First-principles data

A neutral Ga-on-N antisite in wurtzite GaN in P63mc (under +0.75% of biaxial strain in the (0001) plane, 36-atom cell) was studied in PW91 (remark: doubtful: the moment doesn't fit the electron count, so bands are partly filled on this k-mesh), where its calculated largest gap near E_F equals 0.972 eV and its calculated E_LUMO − E_HOMO equals 0.000 eV. Measurements on undoped GaN (wurtzite, P63mc) find a band gap of 3.45 eV (298 K).

Within DFT (PBE), TiSi2 (010) in Immm (15.4 Å film) is found to have a specific surface energy of 1.81 J/m^2.

Within PET-OMAD-S (machine-learned potential), a neutral vacant Ni site in NiS in P4_2/mmc (32-atom cell, S-rich) is found to have a defect formation enthalpy ΔH_f of 0.81 eV.

As substituting for Te in K4SnTe4 in P-43m (6.25% As) was studied in DFT (PBEsol), where its a-axis lattice constant equals 7.121 Å, its ⟨d_NN⟩ at the dopant site equals 2.565 Å and its change in average atomic volume equals -0.702 %.

Within DFT-LDA, NiAs-type MnSe is found to have a highest spin moment of any atom of 4.151 μB.

Within HSE03, Al2InGa5As8 in Cm is found to have a calculated E_gap of 1.34 eV.

ScVSi2 (010) in Pmc2_1 (5.0 Å film) was studied in DFT (PBEsol), where its specific surface energy equals 2.00 J/m^2.

PtGe2 (110) in Pnnm (12.7 Å film) was studied in RPBE (remark: doubtful: it includes the strain energy of another functional's geometry), where its specific surface energy equals 0.74 J/m^2.

A neutral Ge interstitial in Ga2Al2GeO8 in C2/m (26-atom cell, from the pure elements) was studied in DFT (PBEsol), where its defect formation enthalpy ΔH_f equals 4.50 eV.

SiGe in Ama2 was studied in HSE06@PBE, where its calculated E_gap equals 1.00 eV. In the lab, Si0.5Ge0.5 (alloy, amorphous) shows an optical gap of 1.45 eV (film, hydrogenated a-Si,Ge:H, about 50 at.% Ge, glow discharge, Tauc plot).

Within DFT-LDA, In2Ga2BAlAs6 in Cm is found to have an average volume per atom of 22.1 Å^3/atom.

Within DFT (PBEsol), a neutral vacant Si site (site 3 of 14) in GeSi14C in P3m1 (48-atom cell) is found to have a near-Fermi-level density of states (DOS, window half-width ≈ 0.4 eV) of 0.137 states/eV per atom.

Within DFT (PBEsol), a substitutional S impurity at the As site in K2Mg2SbAs in C2/c (1 in 4) (remark: doubtful) is found to have a substitution energy E_sub of -0.16 eV.

TiMoSi2 in P-6m2 was studied in DFT-LDA (remark: doubtful: it includes the strain energy of another functional's geometry), where its enthalpy of formation equals -0.39 eV per atom.

Within GFN1-xTB (tight binding), a neutral lattice vacancy in Rh (27-atom cell, from the pure elements) is found to have a defect formation enthalpy ΔH_f of 0.85 eV. In the lab, Rh (Fm-3m) shows a vacancy formation energy of 1.71 eV.

A substitutional Pb impurity at the Ga site (site 2 of 2) in In2Ga2AlSb5 in C2 (1 in 6) was studied in DFT-LDA (remark: doubtful: it includes the strain energy of another functional's geometry), where its substitution energy E_sub equals 1.01 eV.

pseudobrookite MgTi2O5 (001) (10.0 Å film) was studied in r2SCAN meta-GGA, where its mean distance to the closest neighbouring atom equals 1.845 Å, its slab thickness between the outermost nuclei equals 8.936 Å and its minimum distance between any two atoms equals 1.682 Å.

HfZr2S6 (11-20) in P-3m1 (4.7 Å film) was studied in DFT-LDA, where its calculated E_gap equals 0.26 eV.

Within r2SCAN meta-GGA, a substitutional Mg impurity at the Ni site in KNi2Se2 in I4/mmm (1 in 10) is found to have a near-Fermi-level density of states (DOS, window half-width ≈ 0.4 eV) of 0.923 states/eV per atom.

Within DFT (PBE), a (001) film of Fe (about 8 Å thick, with Ni for the outermost Fe) (remark: doubtful: the cells may be in different spin or electronic states, so their differences needn't come from the stated change) is found to have a net magnetic moment μ of 1.76 Bohr magnetons per atom.

The (001) surface of AgFeAs in P4/nmm (6.0 Å film) was studied in DFT (PBEsol) (remark: doubtful), where its mean distance to the closest neighbouring atom equals 2.487 Å, its slab thickness between the outermost nuclei equals 3.825 Å and its minimum distance between any two atoms equals 2.375 Å.

Li3PSe2S2 in Fmm2 was studied in r2SCAN+rVV10, where its calculated E_gap equals 2.55 eV.

Bi substituting for Si in Ge7Si in P3m1 (1 in 4) was studied in r2SCAN meta-GGA, where its a-axis lattice constant equals 4.038 Å, its unit cell dimension c equals 13.14 Å, its average distance from the dopant site to its 4 nearest neighbors equals 2.704 Å and its change in average atomic volume equals 3.502 %.

YFeNi2Pt2 in Amm2 was studied in DFT (PBEsol) (remark: doubtful: the cell and its end members may not have kept one structure), where its excess enthalpy over a mechanical mixture of P-6m2 YFeNi4 and P-6m2 YFePt4 equals -109.7 meV atom⁻¹.

A neutral vacant O site (site 1 of 5) in Mn2SnMoO7 in Cm (33-atom cell) was studied in DFT-LDA, where its total magnetic moment per cell equals 28 μB and its highest spin moment of any atom equals 4.040 μB.

alpha-Sc (0001) (10.2 Å film) was studied in DFT (PBEsol), where its near-Fermi-level density of states (DOS, window half-width ≈ 0.2 eV) equals 2.668 states/eV per atom.

Within PBEsol0, ordered Cd0.5Zn0.5O (11-20) in P3m1 (13.5 Å film) is found to have a conduction band minimum below the vacuum level of 4.43 eV.

TiVSi4 (010) in Amm2 (3.5 Å film) was studied in DFT (PBE), where its specific surface energy equals 2.01 J/m^2.

Ni3Al4 (001) in C2/m (6.2 Å film) was studied in DFT (PBEsol), where its mean distance to the closest neighbouring atom equals 2.395 Å, its slab thickness between the outermost nuclei equals 4.918 Å and its minimum distance between any two atoms equals 2.329 Å.

Within DFT (PBE), Pb3Sn2S2Se3 (11-20) in R-3m (6.4 Å film) is found to have a mean distance to the closest neighbouring atom of 2.730 Å, a slab thickness between the outermost nuclei of 5.634 Å and a minimum distance between any two atoms of 2.533 Å.

Within DFT (PBE), RbH2PO4 in P2_1/m is found to have an enthalpy of formation of -1.82 eV per atom. Experimentally, RbH2PO4 (I-42d) has a formation enthalpy of -1569.7 kJ/mol (298 K).

hcp Au (0001) in P6_3/mmc (7.2 Å film) was studied in DFT (PBEsol), where its mean distance to the closest neighbouring atom equals 2.865 Å, its slab thickness between the outermost nuclei equals 4.795 Å and its minimum distance between any two atoms equals 2.865 Å.